Relaxed structures from a DFT study of the aqueous equilibrium [Mo(OH)4(H2O)2] + C6H6O2 ⇌ [Mo(C6H4O2)(OH)2(H2O)2] + 2 H2O; ligand, in any protonation state: catecholate

They can include metastable forms and fragments. Learned potentials proposed many of the starting structures.

A dissolved species (6 C, 10 H, 1 Mo and 6 O atoms, triplet), relaxed in B3LYP-D4 in a continuum of water:
23
pbc="F F F"
Mo 0.707 1.397 0.737
O 0.756 0.656 -1.154
C 0.251 -0.588 -1.268
C 0.199 -1.314 -2.462
C -0.363 -2.6 -2.462
C -0.871 -3.157 -1.283
C -0.824 -2.434 -0.08
C -0.259 -1.159 -0.075
O -0.152 -0.377 1.031
H 0.596 -0.87 -3.378
H -0.403 -3.168 -3.395
H -1.307 -4.159 -1.293
H -1.216 -2.853 0.85
O 0.574 2.083 2.834
O -1.537 1.87 0.547
O 2.545 0.993 1.109
O 0.787 3.245 0.116
H 1.122 1.605 3.48
H -0.317 2.132 3.22
H -2.125 1.306 1.075
H -1.807 2.786 0.724
H 3.073 0.672 0.358
H 0.574 3.932 0.77

A dissolved species (6 C, 8 H, 1 Mo and 5 O atoms, triplet), relaxed in B3LYP-D4 in a continuum of water:
20
pbc="F F F"
Mo -1.472 1.144 -0.012
O -0.383 0.271 -1.48
C 0.608 -0.519 -1.018
C 1.501 -1.235 -1.819
C 2.489 -2.021 -1.207
C 2.588 -2.092 0.188
C 1.693 -1.375 1
C 0.714 -0.598 0.389
O -0.213 0.143 1.075
H 1.418 -1.175 -2.907
H 3.189 -2.583 -1.83
H 3.362 -2.707 0.652
H 1.753 -1.418 2.09
O -2.505 1.911 1.786
O -3.137 0.368 -0.547
O -1.054 2.934 -0.54
H -3.346 2.382 1.655
H -1.98 2.464 2.388
H -3.889 0.471 0.063
H -1.336 3.635 0.074

A dissolved species (6 C, 12 H, 1 Mo and 7 O atoms, triplet), relaxed in B3LYP-D4 in a continuum of water:
26
pbc="F F F"
Mo 1.807 -0.866 0.469
O 0.18 -0.625 -0.646
C -0.628 0.435 -0.851
C -0.299 1.44 -1.773
C -1.169 2.509 -2.01
C -2.383 2.589 -1.321
C -2.724 1.598 -0.393
C -1.856 0.531 -0.159
O -2.138 -0.466 0.747
H 0.652 1.36 -2.304
H -0.895 3.279 -2.735
H -3.069 3.42 -1.499
H -3.667 1.645 0.159
O 2.799 -1.463 2.047
O 3.163 -0.877 -0.906
O 1.384 -3.034 0.063
O 0.215 -0.701 2.094
O 2.21 1.071 0.718
H -2.981 -0.291 1.195
H 2.98 -2.415 2.112
H 0.549 -3.19 -0.411
H 3.292 -1.727 -1.359
H -0.715 -0.723 1.766
H 0.287 -1.36 2.802
H 1.635 1.502 1.37
H 1.372 -3.638 0.825

A dissolved species (6 C, 10 H, 1 Mo and 6 O atoms, triplet), relaxed in B3LYP-D4 in a continuum of water:
23
pbc="F F F"
Mo 1.888 -0.289 -0.705
O -0.293 -0.983 -0.868
C -1.184 -0.141 -0.231
C -2.565 -0.215 -0.33
C -3.337 0.704 0.398
C -2.713 1.662 1.204
C -1.316 1.723 1.296
C -0.535 0.818 0.569
O 0.811 0.798 0.597
H -3.027 -0.976 -0.964
H -4.426 0.664 0.331
H -3.318 2.374 1.77
H -0.821 2.469 1.923
O 3.632 0.557 -0.575
O 1.608 0.786 -2.329
O 2.36 -1.368 1.233
O 2.199 -2.028 -1.503
H 2.784 -2.646 -1.034
H 0.713 0.725 -2.7
H 1.839 -1.023 1.978
H -0.692 -1.582 -1.52
H 2.244 -2.333 1.252
H 4.148 0.304 0.208

A dissolved species (6 C, 10 H, 1 Mo and 6 O atoms, singlet), relaxed in B3LYP-D4 in a continuum of water:
23
pbc="F F F"
Mo -1.281 0.852 -0.823
O -1.042 -0.932 0.117
C -0.087 -0.9 1.078
C 0.148 -1.944 1.976
C 1.172 -1.824 2.931
C 1.958 -0.669 2.981
C 1.729 0.383 2.078
C 0.708 0.273 1.131
O 0.422 1.233 0.217
H -0.473 -2.843 1.925
H 1.35 -2.641 3.635
H 2.753 -0.578 3.726
H 2.335 1.293 2.107
O -0.815 2.456 -2.232
O 0.369 -0.173 -2.304
O -2.537 1.659 -0.011
O -2.459 -0.115 -2.373
H 1.271 -0.041 -1.97
H 0.018 2.947 -2.137
H -0.96 2.34 -3.186
H -2.6 -1.076 -2.345
H 0.382 0.174 -3.21
H -2.359 0.125 -3.309

A dissolved species (6 C, 8 H, 1 Mo and 5 O atoms, singlet), relaxed in B3LYP-D4 in a continuum of water:
20
pbc="F F F"
Mo -0.773 1.49 1.098
O -1.18 -0.414 0.559
C -0.104 -1.081 0.07
C -0.072 -2.456 -0.165
C 1.095 -3.039 -0.689
C 2.212 -2.249 -0.977
C 2.183 -0.863 -0.744
C 1.027 -0.282 -0.22
O 0.886 1.044 0.033
H -0.952 -3.062 0.066
H 1.125 -4.117 -0.869
H 3.118 -2.708 -1.382
H 3.049 -0.234 -0.965
O -2.853 1.775 0.767
O -0.436 1.61 2.754
O -0.558 3.402 0.191
H 0.214 3.629 -0.356
H -3.446 1.029 0.572
H -3.235 2.571 0.359
H -1.301 3.956 -0.102

A dissolved species (6 C, 12 H, 1 Mo and 7 O atoms, singlet), relaxed in B3LYP-D4 in a continuum of water:
26
pbc="F F F"
Mo 1.213 -1.454 0.344
O 0.876 0.542 0.378
C -0.293 1.146 0.664
C -0.687 1.432 1.981
C -1.879 2.115 2.243
C -2.701 2.516 1.184
C -2.333 2.223 -0.135
C -1.145 1.537 -0.399
O -0.807 1.259 -1.692
H -0.029 1.115 2.795
H -2.163 2.335 3.276
H -3.634 3.051 1.379
H -2.969 2.516 -0.974
O 3.18 -0.762 -0.348
O 1.7 -1.894 1.91
O 0.924 -0.956 -2.073
O -0.741 -1.835 0.141
O 1.342 -3.438 -0.555
H -0.076 0.605 -1.722
H 3.666 -1.208 -1.06
H 3.284 0.194 -0.497
H 1.738 -0.851 -2.591
H 0.384 -1.599 -2.56
H -1.321 -1.094 0.377
H 1.972 -3.634 -1.266
H 0.501 -3.862 -0.801

A dissolved species with 12 outer waters (6 C, 34 H, 1 Mo and 18 O atoms, triplet), relaxed in B3LYP-D4 in a continuum of water:
59
pbc="F F F"
Mo 0.982 -0.404 0.506
O 0.915 -0.813 -1.52
C 0.264 -1.96 -1.823
C 0.11 -2.45 -3.122
C -0.592 -3.647 -3.328
C -1.138 -4.346 -2.246
C -0.99 -3.858 -0.939
C -0.287 -2.67 -0.729
O -0.089 -2.113 0.492
H 0.539 -1.893 -3.96
H -0.712 -4.032 -4.344
H -1.684 -5.278 -2.415
H -1.41 -4.392 -0.083
O 0.845 -0.139 2.647
O -1.063 0.397 0.315
O 2.719 -1.173 0.828
O 1.54 1.44 0.179
H 1.718 -0.188 3.115
H 0.331 0.641 2.993
H -1.664 0.361 1.107
H -1.203 1.278 -0.117
H 3.317 -1.422 0.077
H 1.13 2.176 0.687
O 3.15 -0.236 -2.983
H 2.302 -0.482 -2.54
H 3.24 0.712 -2.745
O -2.074 -2.432 2.338
H -1.681 -2.822 3.133
H -1.329 -2.365 1.688
O -1.354 2.783 -0.915
H -0.799 3.221 -0.234
H -0.758 2.468 -1.642
O -5.018 0.9 1.232
H -4.694 1.436 0.464
H -5.573 1.505 1.748
O -2.687 0.221 2.447
H -3.582 0.415 2.07
H -2.581 -0.761 2.512
O 2.757 2.346 -2.005
H 3.231 3.173 -1.834
H 2.359 2.06 -1.133
O 0.17 1.585 -2.85
H 1.042 2.023 -2.773
H 0.332 0.709 -2.433
O 4.428 -1.834 -1.205
H 4.086 -1.22 -1.906
H 5.324 -1.521 -1.006
O -4.051 2.259 -0.935
H -4.515 3.08 -1.157
H -3.095 2.499 -0.913
O -0.781 1.861 3.372
H -0.871 2.115 4.303
H -1.591 1.336 3.143
O 0.096 3.503 1.358
H 0.48 4.329 1.689
H -0.269 3.033 2.145
O 3.385 -0.647 3.383
H 3.367 -0.888 2.42
H 3.977 0.119 3.443

A dissolved species with 12 outer waters (6 C, 34 H, 1 Mo and 18 O atoms, triplet), relaxed in B3LYP-D4 in a continuum of water:
59
pbc="F F F"
Mo 1.065 0.41 -0.661
O 0.84 -0.346 -2.551
C 0.194 -1.53 -2.585
C -0.251 -2.145 -3.758
C -0.957 -3.356 -3.676
C -1.212 -3.949 -2.434
C -0.766 -3.339 -1.253
C -0.066 -2.134 -1.33
O 0.392 -1.453 -0.251
H -0.053 -1.67 -4.722
H -1.31 -3.834 -4.593
H -1.763 -4.891 -2.381
H -0.964 -3.785 -0.275
O 1.18 1.025 1.397
O -1.136 0.733 -0.66
O 2.982 -0.001 -0.605
O 1.149 2.297 -1.115
H 1.429 0.327 2.074
H 0.371 1.503 1.737
H -1.577 0.367 0.165
H -1.37 1.697 -0.667
H 3.398 -0.195 -1.461
H 1.614 2.871 -0.455
O -1.065 2.257 2.157
H -1.119 2.604 3.08
H -1.698 1.513 2.095
O -1.339 3.421 -0.383
H -1.26 3.227 0.577
H -0.423 3.323 -0.717
O 2.623 3.867 0.634
H 2.156 3.948 1.479
H 3.314 3.176 0.79
O 1.848 -0.885 3.102
H 2.548 -1.299 2.54
H 1.046 -1.432 2.946
O -2.38 -0.177 1.511
H -1.793 -0.886 1.863
H -3.111 -0.653 1.044
O 4.465 1.833 0.816
H 4.573 1.476 1.71
H 3.962 1.138 0.325
O -3.007 -0.535 -2.347
H -2.555 -1.206 -2.883
H -2.282 -0.074 -1.872
O -0.434 1.59 -4.054
H 0.037 0.899 -3.533
H -0.488 2.344 -3.448
O -4.225 -1.474 -0.062
H -3.82 -1.228 -0.931
H -4.11 -2.434 0.005
O 3.741 -1.797 1.321
H 3.481 -1.197 0.581
H 3.55 -2.691 1
O -0.483 -2.064 2.196
H -0.144 -1.955 1.267
H -0.732 -2.996 2.282
O -1.099 3.309 4.692
H -1.058 2.64 5.393
H -1.906 3.814 4.885

A dissolved species with 12 outer waters (6 C, 34 H, 1 Mo and 18 O atoms, singlet), relaxed in B3LYP-D4 in a continuum of water:
59
pbc="F F F"
Mo -0.455 0.562 0.584
O -0.174 -1.229 1.58
C 0.818 -1.164 2.513
C 1.073 -2.183 3.433
C 2.133 -2.044 4.345
C 2.929 -0.895 4.328
C 2.676 0.13 3.403
C 1.619 0 2.497
O 1.304 0.942 1.573
H 0.444 -3.075 3.433
H 2.33 -2.84 5.067
H 3.754 -0.789 5.037
H 3.292 1.032 3.382
O -0.102 2.096 -0.898
O 1.111 -0.498 -0.916
O -1.645 1.35 1.5
O -1.775 -0.292 -0.899
H 1.857 0.083 -1.126
H 0.763 2.588 -0.945
H -0.335 1.797 -1.817
H -1.754 -1.27 -1.094
H 0.772 -0.819 -1.789
H -1.744 0.163 -1.773
O -1.089 -5.094 2.183
H -0.564 -4.676 1.46
H -1.602 -5.792 1.75
O -2.106 3.351 -4.265
H -1.917 3.841 -3.423
H -1.56 3.784 -4.939
O -3.915 -3.246 0.024
H -3.441 -2.953 0.845
H -4.587 -2.566 -0.137
O 2.512 3.295 1.639
H 2.088 2.388 1.668
H 3.414 3.165 1.968
O -1.126 1.092 -3.133
H -1.464 1.804 -3.731
H -0.665 0.405 -3.646
O 0.058 -1.46 -3.279
H -0.638 -2.031 -2.893
H 0.624 -2.055 -3.794
O 2.138 3.555 -0.983
H 2.403 3.519 -0.021
H 2.88 3.18 -1.481
O 0.175 -3.558 0.276
H 1.105 -3.641 0.019
H 0.092 -2.674 0.725
O 0.847 5.828 -1.868
H 1.398 5.061 -1.583
H 1.163 6.049 -2.757
O -1.577 4.483 -1.812
H -1.272 3.687 -1.337
H -0.759 5.033 -1.877
O -2.459 -2.621 2.258
H -1.677 -2.065 2.026
H -2.074 -3.519 2.36
O -1.715 -2.881 -1.57
H -1.012 -3.232 -0.972
H -2.566 -3.1 -1.116

A dissolved species with 12 outer waters (6 C, 34 H, 1 Mo and 18 O atoms, singlet), relaxed in B3LYP-D4 in a continuum of water:
59
pbc="F F F"
Mo 0.108 -0.269 -0.053
O -0.036 -2.049 0.9
C 0.487 -2.048 2.156
C 0.394 -3.135 3.026
C 0.969 -3.052 4.304
C 1.636 -1.889 4.702
C 1.736 -0.795 3.828
C 1.163 -0.873 2.558
O 1.226 0.131 1.643
H -0.129 -4.038 2.698
H 0.895 -3.903 4.986
H 2.083 -1.827 5.697
H 2.258 0.119 4.125
O 0.945 1.321 -1.323
O 2.15 -1.194 -0.682
O -1.345 0.599 0.265
O -0.459 -1.237 -1.873
H 2.789 -0.706 -1.231
H 1.938 1.4 -1.307
H 0.707 1.187 -2.27
H -1.382 -1.633 -1.899
H 2.099 -2.133 -0.965
H -0.312 -0.708 -2.697
O -2.046 0.921 -5.331
H -2.751 0.618 -4.707
H -2.25 1.852 -5.508
O -3.521 -1.161 0.683
H -2.773 -0.528 0.65
H -3.28 -1.79 1.38
O -1.956 2.891 1.719
H -2.648 2.68 2.363
H -1.835 2.066 1.2
O 3.673 1.327 1.405
H 2.802 0.87 1.525
H 3.482 2.262 1.644
O -3.791 0.059 -3.392
H -4.742 0.166 -3.544
H -3.539 0.761 -2.734
O -2.946 -2.115 -1.877
H -3.218 -1.866 -0.962
H -3.342 -1.415 -2.448
O 0.602 2.548 2.812
H 0.813 1.682 2.389
H -0.297 2.768 2.482
O 0.158 0.502 -3.838
H -0.622 0.721 -4.416
H 0.868 0.229 -4.438
O -2.828 1.916 -1.694
H -3.471 2.456 -1.209
H -2.309 1.456 -0.997
O 1.326 -3.82 -0.706
H 0.791 -4.082 -1.471
H 0.704 -3.323 -0.122
O 3.606 1.15 -1.257
H 4.189 1.777 -1.709
H 3.76 1.27 -0.278
O 2.839 3.908 2.119
H 2.683 4.453 1.334
H 1.952 3.522 2.347

A dissolved species (6 H, 1 Mo and 5 O atoms, triplet), relaxed in B3LYP-D4 in a continuum of water:
12
pbc="F F F"
Mo -0.151 0.362 0.103
O -0.861 1.938 1.103
O -1.323 -0.874 0.991
O 0.676 -1.334 -1.111
O -0.669 1.201 -1.546
O 1.649 0.535 0.752
H -0.877 1.831 2.067
H -1.231 -1.803 0.717
H 1.41 -1.821 -0.7
H 0.041 -2.01 -1.402
H -0.446 0.71 -2.356
H 1.781 1.264 1.383

A dissolved species (6 H, 1 Mo and 5 O atoms, triplet), relaxed in B3LYP-D4 in a continuum of water:
12
pbc="F F F"
Mo -0.053 -0.388 0.1
O -0.963 0.572 1.493
O -0.827 -2.141 0.661
O -0.839 -0.396 -1.652
O 0.912 1.524 -0.57
O 1.71 -1.102 0.373
H -1.783 -2.122 0.822
H -0.799 1.531 1.516
H 0.392 2.058 -1.194
H 1.2 2.139 0.126
H -1.399 -1.171 -1.834
H 2.448 -0.504 0.158

A dissolved species (6 H, 1 Mo and 5 O atoms, triplet), relaxed in B3LYP-D4 in a continuum of water:
12
pbc="F F F"
Mo -0.029 -0.198 0.482
O 1.597 0.753 0.861
O 0.093 0.644 -1.596
O 0.088 -1.94 -0.321
O -0.191 -0.914 2.337
O -1.737 0.657 0.704
H 1.977 1.27 0.13
H 0.101 1.613 -1.665
H -0.583 0.341 -2.225
H 0.163 -1.97 -1.29
H 0.574 -1.426 2.642
H -2.054 1.171 -0.058

A dissolved species (6 H, 1 Mo and 5 O atoms, triplet), relaxed in B3LYP-D4 in a continuum of water:
12
pbc="F F F"
Mo -0.278 -0.292 0.025
O -1.124 1.071 -1.032
O -1.978 -1.316 0.245
O 0.522 -1.836 -0.794
O 1.689 0.76 -0.214
O -0.02 0.044 1.898
H -0.538 1.785 -1.337
H -2.744 -0.772 0.486
H 1.456 -1.744 -1.05
H 1.894 1.109 -1.099
H 1.85 1.495 0.403
H -0.728 -0.303 2.469

A dissolved species (8 H, 1 Mo and 6 O atoms, triplet), relaxed in B3LYP-D4 in a continuum of water:
15
pbc="F F F"
Mo -0.488 0.059 0.272
O 0.841 -1.293 -1.054
O 0.927 1.806 0.418
O -0.803 0.825 -1.511
O 0.758 -0.695 1.592
O -1.836 -1.404 0.237
O -1.739 1.038 1.38
H -1.559 -2.176 -0.279
H 1.698 -1.536 -0.668
H 1.768 1.625 0.869
H 1.16 2.233 -0.424
H 1.037 -0.944 -1.939
H -1.119 0.205 -2.188
H -1.437 1.919 1.659
H 0.792 -1.664 1.635

A dissolved species (6 H, 1 Mo and 5 O atoms, triplet), relaxed in B3LYP-D4 in a continuum of water:
12
pbc="F F F"
Mo -0.39 -0.362 0.055
O -1.18 0.916 -1.143
O -2.059 -1.449 0.177
O 0.534 -1.902 -0.63
O 1.555 0.75 -0.103
O -0.361 0.051 1.931
H -0.591 1.63 -1.443
H -2.853 -0.944 0.411
H 1.477 -1.785 -0.839
H 1.895 0.897 -1.002
H 1.584 1.618 0.335
H 0.39 0.58 2.253

A dissolved species (8 H, 1 Mo and 6 O atoms, singlet), relaxed in B3LYP-D4 in a continuum of water:
15
pbc="F F F"
Mo 0.687 -0.48 -0.158
O -1.189 1.097 -0.174
O -1.112 -1.737 -0.052
O 1.824 -1.701 0.185
O 0.299 -0.582 -2.124
O 0.575 0.233 1.941
O 1.696 1.232 -0.426
H -1.96 0.818 0.347
H -0.949 1.969 0.178
H -1.789 -1.615 0.632
H -1.585 -1.917 -0.883
H 0.87 -0.025 -2.677
H 0.941 1.116 2.124
H -0.26 0.181 2.434
H 1.952 1.41 -1.346

A dissolved species with 12 outer waters (32 H, 1 Mo and 18 O atoms, triplet), relaxed in B3LYP-D4 in a continuum of water:
51
pbc="F F F"
Mo 0.194 -0.954 -0.899
O -0.324 -1.567 1.275
O -1.785 -1.238 -1.086
O 1.936 -0.669 -0.002
O 0.606 -2.888 -1.402
O 0.608 -0.456 -2.688
O -0.282 1.07 -0.338
H -1.052 1.356 0.211
H 0.866 -3.432 -0.641
H 0.183 -0.981 1.903
H -2.008 -2.13 -1.427
H 2.488 -1.467 0.177
H -1.277 -1.445 1.485
H 0.36 0.462 -2.962
H 0.227 1.866 -0.656
O 1.346 0.094 2.563
H 0.907 0.973 2.606
H 1.728 0.026 1.656
O -0.052 2.523 2.709
H -0.927 2.274 2.326
H -0.232 2.792 3.622
O -2.751 0.898 -2.516
H -2.437 0.112 -2
H -3.253 1.426 -1.878
O 3.334 1.449 -0.924
H 2.852 0.641 -0.599
H 3.746 1.179 -1.758
O 1.174 3.1 -1.228
H 2.022 2.592 -1.166
H 1.155 3.689 -0.434
O 3.385 -2.958 0.683
H 3.938 -2.771 1.456
H 2.585 -3.412 1.042
O 1.06 4.498 1.128
H 0.635 3.835 1.726
H 0.468 5.265 1.14
O -2.98 -0.864 1.236
H -2.716 -1.023 0.284
H -3.8 -1.355 1.391
O -1.741 -3.859 -2.209
H -0.811 -3.607 -1.933
H -1.998 -4.572 -1.606
O 0.954 -4.013 1.404
H 0.399 -3.208 1.516
H 0.795 -4.563 2.185
O -2.292 1.732 1.34
H -2.707 0.833 1.397
H -2.989 2.34 1.051
O -0.362 2.062 -3.411
H 0.061 2.573 -2.693
H -1.234 1.772 -3.054

A dissolved species with 12 outer waters (32 H, 1 Mo and 18 O atoms, triplet), relaxed in B3LYP-D4 in a continuum of water:
51
pbc="F F F"
Mo 0.961 0.582 -0.439
O 0.684 -0.12 1.69
O -0.995 0.557 -0.335
O 2.856 0.571 0.116
O 1.07 -1.354 -1.102
O 1.15 1.183 -2.276
O 0.875 2.653 0.278
H 0.083 2.874 0.857
H 0.792 -1.979 -0.405
H 1.377 0.17 2.346
H -1.436 -0.316 -0.319
H 3.339 -0.265 -0.039
H -0.185 0.153 2.095
H 1.258 2.144 -2.376
H 1.678 2.899 0.795
O -0.035 -2.741 1.192
H 0.217 -3.455 1.796
H 0.29 -1.905 1.595
O 2.379 0.842 3.542
H 2.818 1.558 3.027
H 3.096 0.249 3.814
O -1.065 0.572 -3.812
H -0.246 0.813 -3.314
H -0.811 0.61 -4.747
O -1.019 -1.965 -2.681
H -1.172 -1.125 -3.173
H -0.195 -1.765 -2.154
O -0.711 -4.164 -4.281
H -0.834 -3.371 -3.701
H -1.442 -4.755 -4.048
O 3.267 2.637 1.66
H 3.35 1.85 1.05
H 4.071 3.167 1.552
O -3.741 -0.129 1.304
H -3.724 0.686 0.76
H -3.329 -0.811 0.728
O 3.704 -1.933 -1.021
H 2.721 -1.816 -1.132
H 3.8 -2.719 -0.463
O -3.027 2.222 -0.145
H -3.329 2.545 -1.006
H -2.231 1.644 -0.327
O -1.623 0.641 2.842
H -1.746 0.395 3.771
H -2.426 0.313 2.355
O -1.252 3.194 1.78
H -1.36 2.365 2.3
H -1.96 3.117 1.104
O -2.335 -2.037 -0.222
H -1.596 -2.399 0.316
H -2.012 -2.082 -1.152

A dissolved species with 12 outer waters (30 H, 1 Mo and 17 O atoms, triplet), relaxed in B3LYP-D4 in a continuum of water:
48
pbc="F F F"
Mo -0.901 0.03 -0.301
O -2.047 1.329 0.719
O -1.931 -1.492 0.273
O 0.356 -1.354 -1.506
O -1.308 0.966 -1.928
O 0.709 0.416 0.693
H -2.069 1.164 1.682
H -1.565 -2.363 0.021
H 1.288 -1.035 -1.535
H 0.383 -2.253 -1.068
H -0.822 0.694 -2.754
H 0.659 1.08 1.429
O 2.146 2.052 -2.898
H 1.513 2.625 -2.406
H 2.447 1.387 -2.241
O -1.363 -1.774 3.027
H -1.715 -1.712 2.111
H -0.402 -1.902 2.875
O -1.69 0.859 3.556
H -2.241 1.013 4.337
H -1.58 -0.126 3.479
O 0.581 2.14 2.82
H 1.308 2.062 3.455
H -0.206 1.715 3.246
O 0.2 0.574 -4.163
H 0.964 1.08 -3.785
H 0.523 -0.334 -4.258
O 0.043 3.464 -1.74
H -0.1 3.665 -0.785
H -0.498 2.657 -1.866
O 0.16 -3.534 -0.029
H 0.577 -4.401 -0.242
H 0.632 -3.171 0.754
O 1.25 -1.982 2.021
H 2.122 -2.025 2.438
H 1.206 -1.11 1.562
O 2.705 0.027 -1.073
H 3.553 -0.303 -0.743
H 2.159 0.249 -0.278
O 1.241 -5.975 -0.736
H 1.086 -6.668 -0.074
H 2.205 -5.96 -0.849
O -0.78 3.725 0.89
H -1.318 2.894 0.778
H -0.141 3.46 1.579
O -3.481 2.622 -2.29
H -3.154 3.499 -2.041
H -2.705 2.028 -2.156

A dissolved species with 12 outer waters (30 H, 1 Mo and 17 O atoms, triplet), relaxed in B3LYP-D4 in a continuum of water:
48
pbc="F F F"
Mo -0.97 0.779 -0.434
O -1.876 2.433 0.334
O -2.253 -0.476 0.237
O 0.076 -0.882 -1.383
O -1.147 1.553 -2.183
O 0.563 1.044 0.707
H -1.767 2.503 1.301
H -1.971 -1.416 0.146
H 1.027 -0.631 -1.62
H 0.042 -1.684 -0.791
H -0.758 1.033 -2.906
H 0.36 1.618 1.478
O 4.116 -0.986 -0.168
H 4.874 -0.433 0.073
H 3.497 -0.923 0.6
O 2.004 2.802 -1.869
H 1.289 3.274 -1.376
H 2.81 3.304 -1.679
O 2.21 -0.754 1.805
H 1.607 -0.089 1.369
H 2.596 -0.284 2.56
O 2.412 0.043 -2.064
H 3.087 -0.247 -1.404
H 2.287 1.011 -1.926
O -0.927 -4.782 -1.764
H -0.125 -5.287 -1.966
H -0.935 -4.041 -2.418
O -1.06 -2.523 -3.373
H -0.505 -2.523 -4.168
H -0.656 -1.85 -2.782
O -0.707 2.077 2.981
H -0.495 2.446 3.851
H -1.05 1.162 3.146
O -1.743 -0.468 3.061
H -2.058 -0.441 2.132
H -1.047 -1.162 3.044
O -0.017 4.242 -0.578
H -0.727 3.648 -0.219
H 0.338 4.701 0.198
O 0.248 -2.432 2.707
H 1.035 -1.887 2.451
H 0.556 -3.04 3.397
O -0.734 -2.836 0.171
H -0.745 -3.688 -0.321
H -0.363 -2.965 1.071
O -4.425 2.747 -0.469
H -3.482 2.656 -0.164
H -4.492 3.656 -0.794

A dissolved species (6 C, 10 H, 1 Mo and 6 O atoms, triplet), relaxed in B3LYP-D4 in a continuum of water:
23
pbc="F F F"
Mo 1.606 0.668 -0.49
O 0.826 -1.173 -0.132
C -0.515 -1.184 -0.005
C -1.278 -2.333 0.224
C -2.671 -2.22 0.354
C -3.298 -0.973 0.258
C -2.539 0.186 0.03
C -1.155 0.077 -0.105
O -0.325 1.128 -0.329
H -0.78 -3.303 0.301
H -3.268 -3.119 0.532
H -4.383 -0.895 0.361
H -3.012 1.169 -0.046
O 1.425 1.292 1.717
O 3.377 0.193 0.175
O 2.34 2.724 -0.85
O 1.773 0.404 -2.383
H 0.538 1.226 2.108
H 2.025 0.832 2.328
H 3.504 -0.738 0.423
H 2.241 3.353 -0.116
H 1.999 3.176 -1.64
H 1.568 -0.487 -2.713

A dissolved species (6 C, 12 H, 1 Mo and 7 O atoms, triplet), relaxed in B3LYP-D4 in a continuum of water:
26
pbc="F F F"
Mo 0.092 -0.804 -1.868
O -0.785 -0.035 -0.282
C -0.683 0.246 1.028
C -1.839 0.651 1.719
C -1.796 0.994 3.072
C -0.582 0.943 3.764
C 0.576 0.536 3.095
C 0.544 0.178 1.742
O 1.718 -0.172 1.131
H -2.776 0.699 1.159
H -2.712 1.305 3.581
H -0.532 1.214 4.821
H 1.535 0.484 3.616
O 1.464 1.001 -1.413
O 1.275 -0.897 -3.408
O 1.257 -1.959 -0.675
O -1.093 -2.279 -2.21
O -1.212 0.506 -3.102
H 1.817 0.904 -0.503
H 2.237 1.043 -1.999
H 2.128 -1.346 -3.28
H 2.038 -2.332 -1.112
H 1.586 -0.937 0.478
H -1.857 -2.064 -2.772
H -1.567 1.289 -2.648
H -0.832 0.831 -3.936

A dissolved species (6 C, 10 H, 1 Mo and 6 O atoms, triplet), relaxed in B3LYP-D4 in a continuum of water:
23
pbc="F F F"
Mo -2.073 0.496 -0.503
O -0.812 -0.973 0.082
C 0.529 -0.894 0.179
C 1.362 -1.431 -0.816
C 2.756 -1.372 -0.705
C 3.341 -0.77 0.412
C 2.528 -0.23 1.416
C 1.139 -0.29 1.305
O 0.303 0.216 2.272
H 0.888 -1.903 -1.681
H 3.381 -1.799 -1.493
H 4.428 -0.719 0.511
H 2.968 0.243 2.299
O -1.771 1.599 1.023
O -3.546 2.029 -1.153
O -3.498 -0.789 -0.491
O -1.101 0.881 -2.113
H 0.819 0.616 2.991
H -1.077 1.234 1.617
H -3.457 2.344 -2.069
H -3.59 2.829 -0.601
H -3.235 -1.688 -0.227
H -0.283 0.374 -2.257

A dissolved species (6 C, 10 H, 1 Mo and 6 O atoms, singlet), relaxed in B3LYP-D4 in a continuum of water:
23
pbc="F F F"
Mo 1.047 -1.039 0.941
O -0.846 -0.315 1.073
C -1.398 -0.048 -0.136
C -2.737 0.305 -0.319
C -3.215 0.579 -1.612
C -2.356 0.504 -2.712
C -1.006 0.153 -2.534
C -0.526 -0.125 -1.252
O 0.761 -0.456 -0.984
H -3.398 0.363 0.551
H -4.264 0.853 -1.752
H -2.73 0.718 -3.716
H -0.323 0.093 -3.385
O 1.327 -0.713 3.073
O 3.215 -0.946 0.682
O 0.918 -2.733 0.96
O 1.528 1.348 1.14
H 0.611 -0.326 3.603
H 2.16 -0.361 3.429
H 3.583 -0.647 -0.166
H 3.784 -0.575 1.376
H 1.447 1.797 0.283
H 2.418 1.57 1.457

A dissolved species (6 C, 12 H, 1 Mo and 7 O atoms, singlet), relaxed in B3LYP-D4 in a continuum of water:
26
pbc="F F F"
Mo 0.999 1.117 1.272
O -2.138 -1.546 -0.11
C -1.103 -1.592 -1.001
C -1.295 -2.085 -2.29
C -0.22 -2.117 -3.189
C 1.04 -1.657 -2.792
C 1.232 -1.164 -1.494
C 0.168 -1.126 -0.582
O 0.276 -0.69 0.686
H -2.287 -2.436 -2.584
H -0.373 -2.502 -4.2
H 1.88 -1.682 -3.491
H 2.211 -0.805 -1.168
O 0.508 0.299 3.253
O 2.682 0.921 1.407
O 0.955 3.225 1.857
O 0.563 1.935 -0.5
O -1.386 1.571 1.616
H -1.778 -1.179 0.719
H 0.102 0.845 3.946
H 0.056 -0.562 3.276
H 0.476 3.51 2.652
H 0.723 3.855 1.153
H 0.411 1.287 -1.206
H -1.874 0.825 1.999
H -1.827 1.753 0.77

A dissolved species (6 C, 10 H, 1 Mo and 6 O atoms, singlet), relaxed in B3LYP-D4 in a continuum of water:
23
pbc="F F F"
Mo 1.986 -1.182 0.245
O -0.027 -1.193 0.003
C -0.872 -0.169 0.242
C -1.127 0.342 1.522
C -2.032 1.399 1.697
C -2.686 1.951 0.592
C -2.437 1.452 -0.695
C -1.535 0.405 -0.869
O -1.27 -0.086 -2.115
H -0.608 -0.104 2.374
H -2.224 1.786 2.701
H -3.393 2.773 0.723
H -2.936 1.876 -1.57
O 3.206 -0.859 -1.297
O 1.873 0.929 0.444
O 2.64 -1.637 1.744
O 1.791 -3.103 -0.671
H -0.623 -0.808 -2.007
H 3.486 0.059 -1.438
H 2.488 1.559 0.031
H 1.04 1.397 0.631
H 2.358 -3.334 -1.428
H 0.902 -3.452 -0.858
